{"formula": "bare TiN(100) versus amorphous Si3N4 with 4.3 NH2 and 4.3 NH per nm²", "case": "initial uptake of (2,4-dimethylpentadienyl)(ethylcyclopentadienyl)ruthenium after the inhibitor butanal (100 Pa; a full layer wherever it stays), precursor at 10 Pa", "xc": "transition-state theory on optB88-vdW//r²SCAN+rVV10 (no better than guessing on published processes)", "remark": "r2SCAN+rVV10 missed its lab check on sticking probabilities; first steps on ideal surfaces, not a film's selectivity; one patch of a glass that a learned potential made; the slab has a lower form; this approach missed its lab check on selectivity; uptake on Si3N4 may be too low; uptake on TiN(100) may be too low", "decades of uptake selectivity, TiN(100) over Si3N4, at 250 °C": -45.7, "decades of uptake selectivity, TiN(100) over Si3N4, at 350 °C": -39.4}